DFT results

When vacancy-mediated Ga diffusion in titanium trialuminide (TiAl₃) (I4/mmm, tetragonal) (Al sublattice, paired with V_Al, rich limits at the elemental references or the onset of spontaneous vacancy formation, other compounds not considered) is calculated with DFT (r2SCAN) (remark: this method missed its lab check; an upper bound; diffusion in real samples may be far faster), the Ea for diffusion, equilibrium cv, Ti-rich is 2.95 eV and the Ea for diffusion, equilibrium cv, Al-rich is 3.54 eV.

When vacancy-mediated Mo diffusion in zirconium(III) nitride (ZrN) (Fm3̄m, cubic) (Zr sublattice, paired with V_Zr, rich limits at the elemental references or the onset of spontaneous vacancy formation, other compounds not considered) is calculated with RPBE on r²SCAN geometries (remark: the same calculation in r2SCAN missed its lab check; diffusion in real samples may be far faster), the Ea for diffusion, equilibrium cv, Zr-rich is 5.48 eV and the Ea for diffusion, equilibrium cv, N-rich is 3.51 eV.

When vanadium diffusion via vacancies in vanadium(III) nitride (VN) (P6̄m2, hexagonal) (self-diffusion, rich conditions limited only by precipitation of the pure elements or spontaneous vacancies, not by secondary compounds) is calculated with optB86b-vdW on r²SCAN geometries (remark: the same calculation in r2SCAN missed its lab check; diffusion in real samples may be far faster), the Ea for diffusion, equilibrium cv, V-rich is 7.37 eV and the Ea for diffusion, equilibrium cv, N-rich is 4.63 eV.

We ran optB86b-vdW on r²SCAN geometries on Cu migration by the vacancy mechanism in Ti2AlN (P63/mmc) (on Al's site, paired with a vacancy of Al) (remark: the same calculation in r2SCAN missed its lab check; diffusion in real samples may be far faster) and found that its diffusion activation energy at the equilibrium vacancy concentration, bulk Al reference is 3.94 eV.

We ran DFT (r2SCAN) on vacancy-mediated Au diffusion in pentatitanium trisilicide (Ti₅Si₃) (P6₃/mcm, hexagonal) (Ti sublattice, paired with V_Ti, rich limits at the elemental references or the onset of spontaneous vacancy formation, other compounds not considered) (remark: this method missed its lab check; diffusion in real samples may be far faster) and found that its Ea for diffusion, equilibrium cv, Ti-rich is 5.32 eV and its Ea for diffusion, equilibrium cv, Si-rich is 4.02 eV.

We ran DFT (r2SCAN) on Ag migration by the vacancy mechanism in TaN (P-6m2) (on Ta's site, paired with a vacancy of Ta, rich limits set by the pure elements or spontaneous vacancies, ignoring other compounds) (remark: this method missed its lab check; diffusion in real samples may be far faster) and found that its Ea for diffusion, equilibrium cv, Ta-rich is 6.12 eV and its Ea for diffusion, equilibrium cv, N-rich is 3.46 eV.

We ran PBEsol on r²SCAN geometries on vacancy-mediated Cu diffusion in tantalum disilicide (TaSi₂) (P6₂22, hexagonal) (Si sublattice, paired with V_Si, rich limits at the elemental references or the onset of spontaneous vacancy formation, other compounds not considered) (remark: the same calculation in r2SCAN missed its lab check; diffusion in real samples may be far faster) and found that its Ea for diffusion, equilibrium cv, Ta-rich is 2.61 eV and its Ea for diffusion, equilibrium cv, Si-rich is 3.49 eV.

When Ni migration by the vacancy mechanism in TiC (Fm-3m) (on C's site, paired with a vacancy of C, rich limits set by the pure elements or spontaneous vacancies, ignoring other compounds) is calculated with optB86b-vdW on r²SCAN geometries (remark: the same calculation in r2SCAN missed its lab check; diffusion in real samples may be far faster), the Ea for diffusion, equilibrium cv, Ti-rich is 2.18 eV and the Ea for diffusion, equilibrium cv, C-rich is 3.04 eV.

We ran optB86b-vdW on r²SCAN geometries on vacancy-mediated Si diffusion in rhenium (Re) (P6₃/mmc, hexagonal) (substituting for Re, as a complex with a vacant Re site) (remark: the same calculation in r2SCAN missed its lab check on differences between solutes) and found that its activation energy of diffusion with equilibrium vacancies is 4.53 eV and its diffusion activation energy at constant vacancy concentration is 1.20 eV.

We ran DFT (r2SCAN) on vacancy-mediated Mo diffusion in tantalum(IV) carbide (TaC) (Fm3̄m, cubic) (Ta sublattice, paired with V_Ta, rich limits at the elemental references or the onset of spontaneous vacancy formation, other compounds not considered) (remark: this method missed its lab check; a lower path may be missing; diffusion in real samples may be far faster) and found that its Ea for diffusion, equilibrium cv, Ta-rich is 7.47 eV and its Ea for diffusion, equilibrium cv, C-rich is 6.84 eV.

We ran PBEsol on r²SCAN geometries on Cu diffusion via vacancies in copper (Cu) (Fm3̄m, cubic) (host-atom diffusion) and found that its activation energy of diffusion with equilibrium vacancies is 2.07 eV.

We ran optB86b-vdW on r²SCAN geometries on vacancy-mediated Zn diffusion in nickel monoaluminide (NiAl) (Pm3̄m, cubic) (Ni sublattice, paired with V_Ni, rich limits at the elemental references or the onset of spontaneous vacancy formation, other compounds not considered) (remark: the same calculation in r2SCAN missed its lab check; an upper bound; diffusion in real samples may be far faster) and found that its Ea for diffusion, equilibrium cv, Ni-rich is 3.56 eV and its Ea for diffusion, equilibrium cv, Al-rich is 2.50 eV.

We ran optB86b-vdW on r²SCAN geometries on vacancy-mediated Cu diffusion in molybdenum mononitride (MoN) (Pnma, orthorhombic) (Mo-site substitution plus Mo vacancy, b < c < a cell convention, element-rich limits at the elemental phases or spontaneous vacancy onset, ignoring other compounds) (remark: the same calculation in r2SCAN missed its lab check; the perfect host can distort, which makes this less sure; a structure wasn't relaxed in its final electronic state; diffusion in real samples may be far faster) and found that its Ea for diffusion, equilibrium cv, Mo-rich is 3.56 eV and its Ea for diffusion, equilibrium cv, N-rich is 2.48 eV.

When vacancy-mediated Hf diffusion in elemental ruthenium (Ru) (P6₃/mmc, hexagonal) (substituting for Ru, as a complex with a vacant Ru site) is calculated with optB86b-vdW on r²SCAN geometries (remark: the same calculation in r2SCAN missed its lab check on differences between solutes), the activation energy of diffusion with equilibrium vacancies is 4.79 eV and the diffusion activation energy at constant vacancy concentration is 1.86 eV.

When vacancy-mediated Si diffusion in elemental rhodium (Rh) (Fm3̄m, cubic) (substituting for Rh, as a complex with a vacant Rh site) is calculated with RPBE on r²SCAN geometries (remark: the same calculation in r2SCAN missed its lab check on differences between solutes), the activation energy of diffusion with equilibrium vacancies is 2.63 eV and the diffusion activation energy at constant vacancy concentration is 0.88 eV.

When Cr migration by the vacancy mechanism in Al3Sc (Pm-3m) (on Al's site, paired with a vacancy of Al, rich limits set by the pure elements or spontaneous vacancies, ignoring other compounds) is calculated with PBEsol on r²SCAN geometries (remark: the same calculation in r2SCAN missed its lab check; diffusion in real samples may be far faster), the Ea for diffusion, equilibrium cv, Al-rich is 2.90 eV and the Ea for diffusion, equilibrium cv, Sc-rich is 2.27 eV.

We ran DFT (r2SCAN) on Ru migration by the vacancy mechanism in NbN (P-6m2) (on Nb's site, paired with a vacancy of Nb, rich limits set by the pure elements or spontaneous vacancies, ignoring other compounds) (remark: this method missed its lab check; diffusion in real samples may be far faster) and found that its Ea for diffusion, equilibrium cv, Nb-rich is 5.72 eV and its Ea for diffusion, equilibrium cv, N-rich is 3.06 eV.

When vacancy-mediated Ni diffusion in ruthenium monoaluminide (RuAl) (Pm3̄m, cubic) (Ru sublattice, paired with V_Ru, rich limits at the elemental references or the onset of spontaneous vacancy formation, other compounds not considered) is calculated with PBEsol on r²SCAN geometries (remark: the same calculation in r2SCAN missed its lab check; diffusion in real samples may be far faster), the Ea for diffusion, equilibrium cv, Ru-rich is 4.11 eV and the Ea for diffusion, equilibrium cv, Al-rich is 2.86 eV.

When vacancy-mediated Ag diffusion in cobalt disilicide (CoSi₂) (Fm3̄m, cubic) (Si sublattice, paired with V_Si, rich limits at the elemental references or the onset of spontaneous vacancy formation, other compounds not considered) is calculated with DFT (r2SCAN) (remark: this method missed its lab check; a structure wasn't relaxed in its final electronic state; an upper bound; diffusion in real samples may be far faster), the Ea for diffusion, equilibrium cv, Co-rich is 2.55 eV and the Ea for diffusion, equilibrium cv, Si-rich is 3.16 eV.

When vacancy-mediated Mo diffusion in dititanium nitride (Ti₂N) (P4₂/mnm, tetragonal) (Ti sublattice, paired with V_Ti, rich limits at the elemental references or the onset of spontaneous vacancy formation, other compounds not considered) is calculated with DFT (r2SCAN) (remark: this method missed its lab check; diffusion in real samples may be far faster), the Ea for diffusion, equilibrium cv, Ti-rich is 6.88 eV and the Ea for diffusion, equilibrium cv, N-rich is 4.68 eV.

We ran RPBE on r²SCAN geometries on vacancy-mediated Ru diffusion in nickel monosilicide (NiSi) (Pnma, orthorhombic) (Ni-site species + V_Ni pair, cell setting b < a < c, chemical-potential range cut off by elemental precipitation or spontaneous vacancies, stability against other compounds not imposed) (remark: the same calculation in r2SCAN missed its lab check; diffusion in real samples may be far faster) and found that its Ea for diffusion, equilibrium cv, Ni-rich is 4.49 eV and its Ea for diffusion, equilibrium cv, Si-rich is 3.56 eV.

We ran RPBE on r²SCAN geometries on vacancy-mediated Ru diffusion in iridium(IV) oxide (IrO₂) (P4₂/mnm, tetragonal) (Ir sublattice, paired with V_Ir, rich limits at the elemental references or the onset of spontaneous vacancy formation, other compounds not considered) (remark: the same calculation in r2SCAN missed its lab check; a lower path may be missing; diffusion in real samples may be far faster) and found that its Ea for diffusion, equilibrium cv, Ir-rich is 6.09 eV and its Ea for diffusion, equilibrium cv, O-rich is 4.27 eV.

When Co migration by the vacancy mechanism in W (Im-3m) (on W's site, paired with a vacancy of W) is calculated with optB86b-vdW on r²SCAN geometries (remark: the same calculation in r2SCAN missed its lab check on differences between solutes), the activation energy of diffusion with equilibrium vacancies is 4.70 eV and the diffusion activation energy at constant vacancy concentration is 1.43 eV.

We ran PBEsol on r²SCAN geometries on vacancy-mediated W diffusion in niobium subnitride (Nb₂N) (P3̄1m, trigonal) (Nb sublattice, paired with V_Nb, rich limits at the elemental references or the onset of spontaneous vacancy formation, other compounds not considered) (remark: the same calculation in r2SCAN missed its lab check; diffusion in real samples may be far faster) and found that its Ea for diffusion, equilibrium cv, Nb-rich is 6.73 eV and its Ea for diffusion, equilibrium cv, N-rich is 5.12 eV.

We ran PBEsol on r²SCAN geometries on vacancy-mediated Ni diffusion in copper dialuminide (CuAl₂) (I4/mcm, tetragonal) (Al sublattice, paired with V_Al, rich limits at the elemental references or the onset of spontaneous vacancy formation, other compounds not considered) (remark: the same calculation in r2SCAN missed its lab check; diffusion in real samples may be far faster) and found that its Ea for diffusion, equilibrium cv, Cu-rich is 1.98 eV and its Ea for diffusion, equilibrium cv, Al-rich is 2.24 eV.

We ran DFT (r2SCAN) on Cu migration by the vacancy mechanism in Hf (P63/mmc) (on Hf's site, paired with a vacancy of Hf) (remark: this method missed its lab check on differences between solutes) and found that its activation energy of diffusion with equilibrium vacancies is 3.24 eV and its diffusion activation energy at constant vacancy concentration is 0.72 eV.

We ran PBEsol on r²SCAN geometries on vacancy-mediated Mo diffusion in titanium (Ti) (P6₃/mmc, hexagonal) (substituting for Ti, as a complex with a vacant Ti site) (remark: the same calculation in r2SCAN missed its lab check on differences between solutes; a lower path may be missing) and found that its activation energy of diffusion with equilibrium vacancies is 2.45 eV and its diffusion activation energy at constant vacancy concentration is 0.23 eV.

When vacancy-mediated Co diffusion in columbium carbide (NbC) (Fm3̄m, cubic) (C sublattice, paired with V_C, rich limits at the elemental references or the onset of spontaneous vacancy formation, other compounds not considered) is calculated with optB86b-vdW on r²SCAN geometries (remark: the same calculation in r2SCAN missed its lab check; diffusion in real samples may be far faster), the Ea for diffusion, equilibrium cv, Nb-rich is 2.37 eV and the Ea for diffusion, equilibrium cv, C-rich is 2.49 eV.

When vacancy-mediated Ag diffusion in titanium disilicide (TiSi₂) (Fddd, orthorhombic) (Si-substitutional, in a pair with V_Si, axes chosen so that c > b > a, rich limits at Δμi = 0 or zero vacancy formation energy, whichever is reached first, without other compounds) is calculated with RPBE on r²SCAN geometries (remark: the same calculation in r2SCAN missed its lab check; diffusion in real samples may be far faster), the Ea for diffusion, equilibrium cv, Ti-rich is 2.00 eV and the Ea for diffusion, equilibrium cv, Si-rich is 2.77 eV.

We ran RPBE on r²SCAN geometries on vacancy-mediated Ru diffusion in iridium (Ir) (Fm3̄m, cubic) (substituting for Ir, as a complex with a vacant Ir site) (remark: the same calculation in r2SCAN missed its lab check on differences between solutes) and found that its activation energy of diffusion with equilibrium vacancies is 4.08 eV and its diffusion activation energy at constant vacancy concentration is 2.60 eV.

When Ru diffusion via vacancies in RuTi (Pm3̄m, cubic) (self-diffusion, rich conditions limited only by precipitation of the pure elements or spontaneous vacancies, not by secondary compounds) is calculated with PBEsol on r²SCAN geometries (remark: the same calculation in r2SCAN missed its lab check; an upper bound; diffusion in real samples may be far faster), the Ea for diffusion, equilibrium cv, Ru-rich is 6.94 eV and the Ea for diffusion, equilibrium cv, Ti-rich is 5.43 eV.

We ran PBEsol on r²SCAN geometries on Ru migration by the vacancy mechanism in Ti2CN (I41/amd) (an ordered alloy, on Ti's site, paired with a vacancy of Ti) (remark: the same calculation in r2SCAN missed its lab check; diffusion in real samples may be far faster) and found that its diffusion activation energy at the equilibrium vacancy concentration, bulk Ti reference is 9.99 eV.